DFT results

When the metal with the most spin at an O vacancy holding one H (charge 0; with one electron trapped on metals) in amorphous mixed oxide of indium, gallium and zinc in the atomic proportions 1:4:1 is calculated with HSE06 on r2SCAN geometries (remark: not checked against measurements; a learned potential made the glass; this method's Ga and In couplings were 30 to 70% too small in two measured radicals; the isotropic part lacks core polarization; such forms are almost never the stable ones; some sites may ionize in a larger cell; some sites have a separate and much higher structure than the next lower charge's), the ⟨A$_{iso}$(⁶⁹Ga)⟩ over 17 sites where that is Ga is 2511 MHz, the lowest ⁶⁹Ga Fermi-contact hyperfine coupling across 17 sites where that is Ga is 1143 MHz, the most positive signed A$_{iso}$ of ⁶⁹Ga among 17 sites where that is Ga is 4409 MHz, the scatter (1σ) of the isotropic ⁶⁹Ga hyperfine coupling over 17 sites where that is Ga is 914 MHz, the isotropic ⁶⁹Ga hyperfine coupling (mean over the 10 sites where it's bonded to 3 O) is 2471 MHz and the isotropic ⁶⁹Ga hyperfine coupling (mean over the 3 sites where it's bonded to 3 O and 1 H) is 2373 MHz.